Compound, Case, Theory, Remark, Energy required to remove the adatom from the surface to vacuum as a free atom [eV]
"single Zn adatom on hydroxylated monoclinic HfO2(-111), with 2.3 terminal OH and 2.3 bridging OH per nm²", no chemical reaction with the support, HSE06+D3(BJ)//r2SCAN+rVV10, the same calculation in r2SCAN+rVV10 missed its lab check, 0.42